MnPrO4 (I41/amd, tetragonal) by r2SCAN+U -> bulk modulus B_0 121 GPa
silver chromium diselenide (R3m, rhombohedral) by r2SCAN+rVV10 -> density ρ 6.33 g/cm3, energy above the convex hull of competing phases 1 meV/atom, E_coh 3.65 eV/atom
Sn2BaCl6 (C2/m, monoclinic) by TASK -> calculated offset of the lowest direct gap above the band gap from the TASK meta-GGA 0.00 eV
CdAsP (I212121, orthorhombic) by r2SCAN, at 300 K with vibrations -> vibrationally corrected r²SCAN volume at 300 K 24.08 A^3/atom
Mn2NiTl2O6 (R-3, rhombohedral) by r2SCAN+U (remark: the magnetic order is undecided) -> maximum on-site magnetic moment 2.67 μB, saturation magnetisation μ_0M_s 0.26 T, ferromagnetic stabilization energy relative to the lowest competing magnetic order -19 meV per magnetic atom
BaSbO2I (Cmcm) by DFT-r2SCAN -> volume per atom 24.9 A^3/atom
spinel CoNi2O4 (Fd-3m, cubic) by DFT-r2SCAN -> volume per atom 9.6 A^3/atom
rhombohedral LaFeO3 (R-3c), (01-18) surface by DFT-r2SCAN -> surface formation energy 1.26 J/m²
SnVO2 (R-3m) by DFT-r2SCAN -> density ρ 6.19 g/cm3, energy above the convex hull of competing phases 133 meV/atom, E_coh 5.29 eV/atom, total DOS at the Fermi energy 0.19 per eV per atom
ZnMg4O5 (I4/m, tetragonal) by G0W0 with the Bethe-Salpeter equation (from r2SCAN) -> lowest direct exciton energy (G0W0+BSE) 6.53 eV, calculated electron–hole binding energy counted in the optical gap E_opt 0.40 eV
Zn2PdLi6 (R-3m, rhombohedral) by DFT-r2SCAN -> density ρ 3.50 g/cm3, energy above the convex hull of competing phases 22 meV/atom, E_coh 2.04 eV/atom, total DOS at the Fermi energy 0.32 per eV per atom
(010) Ga2MnF6 surface (Pnma, orthorhombic) by r2SCAN+U -> surface formation energy 0.40 J/m²